Formula  Symmetry  Case  Method  E_surf [J m⁻²]
Pt4CuAl  Cm  (20-1)-oriented surface  LDA  1.99
HfZr2Ni2  P4/mbm  (111) surface, no spin  r²SCAN  1.94